Simulation summary

compound; space group; functional; result
ZrRuB₄; Pbam, no. 55; r²SCAN; worst-axis ρ0λ 19.7 ×10⁻¹⁶ Ω m²
Rb₂ZrMo₃O₁₂; C2/c, no. 15; r2SCAN+SOC; band gap Eg including spin-orbit coupling (r2SCAN) 4.01 eV
K₂LaPrS₄; P2/m, no. 10; r2SCAN+rVV10; formation energy from the elements -2.2 eV per atom
V₂RhPd₂; I4/mmm, no. 139; r²SCAN; "logarithmic volume derivative of the magnetic moment 4.76; K 192 GPa"
PdAg₈Au₃; P2/m, no. 10; r²SCAN; "Ag–Ag nearest-neighbor distance 2.85 Å; Au–Au nearest-neighbor distance 2.86 Å; distance between the nearest palladium and silver atoms 2.86 Å; distance between the nearest palladium and gold atoms 2.89 Å"
MnFeS₂; P-4m2, no. 115; r2SCAN+rVV10; "elastic stiffness constant C11 72.6 GPa; elastic stiffness constant C12 26.2 GPa; elastic stiffness constant C13 21.3 GPa; elastic stiffness constant C33 23.9 GPa; elastic stiffness constant C44 17.8 GPa; elastic stiffness constant C66 48.4 GPa"
TiRh₅Zn₄; P4/mmm, no. 123; r²SCAN; "real part of the dielectric function at 633 nm 2.5; ε″(633 nm) 18"
Rb₃NdAc₂Te₆; C2/m, no. 12; r2SCAN+rVV10 shifted to the HSE06 gap; "refractive index in the long-wavelength limit 2.37; ε∞ 5.60; refractive index at a wavelength of 589 nm 2.60; long-wavelength birefringence 0.126; birefringence (λ = 589 nm) 0.208; direct-transition absorption onset at α = 1 × 10⁴ cm⁻¹ 2.81 eV"